## isolated AlN(10-10) slab of 6 cation planes built from the P6_3mc wurtzite phase, no adsorbates
r2SCAN+rVV10 results
remark: not checked against measurements
surface stress component parallel to the 3.10 Å lattice vector (positive = tensile): -2.74 N/m
tension-positive surface stress at right angles to the cell's 3.10 Å side: -1.04 N/m
shear surface stress along the 3.10 Å cell edge (absolute value): 0.00 N/m